LDA gives a (010) slab of Ru2PtGa3 (t_film ≈ 13 Å, surface ∥ parent {110}_cubic) (remark: doubtful) a density of states N(E) averaged over approximately EF ± 0.2 eV of 0.479 states/eV per atom.